Crystal  Symmetry  Method  Result
lead(II) oxide  C2/c  r2SCAN+rVV10  pressure coefficient of the mean refractive index 58.10 10⁻³ per GPa; largest stress-optical coefficient 64.5 per TPa; maximum acousto-optical figure of merit n⁶p²/(ρv³) for longitudinal sound waves 270.84 10⁻¹⁵ s³/kg; maximum Brillouin figure of merit n⁷p²/(ρv) 1570.5 10⁻⁹ m² s/kg
filled skutterudite LaFe4Sb12  -  r2SCAN  net spin moment 0.0 μB per atom